| formula | symmetry | method | mean atomic volume [A^3/atom] |
|---|---|---|---|
| Sr2CaMgO4 | Cmmm | DFT (PBEsol) | 14.5 |
| YNi4Si (yttrium nickel silicide) | Cmmm, No. 65 | HISS | 13.2 |